DFT results

Formula & Symmetry & Case & Functional & Remark & Result \\
\hline
ordered In₀.₂₅Al₀.₇₅As & Cm, monoclinic & (0 1 0) facet, 8.2-Å-thick slab & DFT-PBEsol & - & ⟨d_NN⟩ 2.463 angstrom; height difference between the highest and lowest nuclei in the film 6.895 angstrom; shortest interatomic contact 2.426 angstrom \\
CoFe & Cmmm, orthorhombic & (1 0 0) facet, 4.2-Å-thick slab & DFT-PBEsol & - & ⟨d_NN⟩ 2.373 angstrom; height difference between the highest and lowest nuclei in the film 2.704 angstrom; shortest interatomic contact 2.360 angstrom \\
Ru & - & (0001) film, about 9 Å thick, with Ni for the outermost Ru & DFT-PBE & - & ⟨d_NN⟩ 2.534 angstrom; distance between the outermost atomic planes 6.033 angstrom; nearest-neighbour distance from a substitution site to the rest of the slab 2.534 angstrom \\
ordered Ga₀.₂Al₀.₈P & I-4, tetragonal & (1 0 0) facet, 17.3-Å-thick slab & DFT-PBEsol & - & ⟨d_NN⟩ 2.335 angstrom; height difference between the highest and lowest nuclei in the film 16.47 angstrom; shortest interatomic contact 2.276 angstrom \\
CuGaS2 & P3m1 & (11-20) surface, 3.7 Å film & DFT-PBEsol & doubtful & ⟨d_NN⟩ 2.192 angstrom; shortest interatomic contact 2.169 angstrom \\
YP & Fm-3m, cubic & (0 0 1) facet, 11.2-Å-thick slab & DFT-PBEsol & - & ⟨d_NN⟩ 2.763 angstrom; height difference between the highest and lowest nuclei in the film 8.499 angstrom; shortest interatomic contact 2.725 angstrom \\
SiCO4 & C2221 & (110) surface, 13.3 Å film & DFT-PBEsol & - & ⟨d_NN⟩ 1.397 angstrom; height difference between the highest and lowest nuclei in the film 14.15 angstrom; shortest interatomic contact 1.196 angstrom \\
zinc-blende GaSb & F-43m & (110) surface, 11.0 Å film & DFT-PBE & - & ⟨d_NN⟩ 2.676 angstrom; height difference between the highest and lowest nuclei in the film 9.296 angstrom; shortest interatomic contact 2.657 angstrom \\